DFT results

Task: estimate the PET-OMat-S (machine-learned potential) result for L12 Ni3Cr.
Answer: atomic volume 11.1 Å3/atom